Computed values

LDA gives the Br_Cl defect in KClF6 (R-3) (sublattice concentration 1/4) (remark: doubtful: it includes the strain energy of another functional's geometry) a substitution energy E_sub of -2.48 eV. HSE06 predicts that the Zr_Ti defect in Ti2Te (I4/mmm) (sublattice concentration 1/18) has a substitution energy E_sub of 0.10 eV. HSE06 gives Te substituting for Al in AlN (F-43m) (1 in 27) (remark: doubtful: it includes the strain energy of another functional's geometry) a substitution energy E_sub of 10.15 eV. LDA predicts that the Sn_Mg defect in Mg3La4 (Cmmm) (sublattice concentration 1/12) (remark: doubtful: it includes the strain energy of another functional's geometry) has a substitution energy E_sub of -1.60 eV. rev-vdW-DF2 gives Ba substituting for Sr in SrCaZn2Sn2 (P3m1) (1 in 4) (remark: doubtful: it includes the strain energy of another functional's geometry) a substitution energy E_sub of 0.06 eV. PET-OMat-S (machine-learned potential) predicts that the Sb_S defect in corundum-type In2S3 (sublattice concentration 1/24) has a substitution energy E_sub of 2.16 eV. mBEEF gives the Ga_Zn defect in CaMgZn2Al2 (P-3m1) (sublattice concentration 1/12) (remark: doubtful: it includes the strain energy of another functional's geometry) a substitution energy E_sub of -0.25 eV. OFR2 predicts that the Cd_Cu defect in CuAlTe2 (I-42d) (sublattice concentration 1/8) (remark: doubtful: it includes the strain energy of another functional's geometry) has a substitution energy E_sub of 1.06 eV. PBEsol predicts that the Zn_Sn defect in AuIn3SnSb (Pmm2) (sublattice concentration 1/4) has a substitution energy E_sub of -0.11 eV. PBEsol gives P substituting for Se in Ba3In2O5Se (P4/mmm) (1 in 4) a substitution energy E_sub of 2.98 eV. r2SCAN gives the La_Sc defect in ScTaAl4 (F-43m) (sublattice concentration 1/4) a substitution energy E_sub of 1.47 eV. mBEEF predicts that Se substituting for S (site 1 of 4) in Hf2ZrNbS8 (P-3m1) (1 in 24) (remark: doubtful: it includes the strain energy of another functional's geometry) has a substitution energy E_sub of 0.51 eV.